Simulation summary

[ωB97M-V//ωB97X-D3(BJ)] gas-phase dissociation Sc(SiH3)3⁺ (rearranged) → Sc(SiH3)2⁺ (rearranged) + SiH3 (remark: not checked against measurements; unsure, as CCSD(T) disagrees): dissociation energy at 0 K = 2.13 eV
[r2SCAN+rVV10] clean TiN (100) facet, (benzene)(1,3-cyclohexadiene)ruthenium adsorbed on a full inhibitor layer of acetic acid (bound by AcOH → C2H3O2* + ½ H2; 5.6 per nm²), less one molecule per cell,, 1.78 nm² periodic slab model (remark: not checked against measurements; its electronic state is in doubt): molecular adsorption energy (negative if bound) = -1.13 eV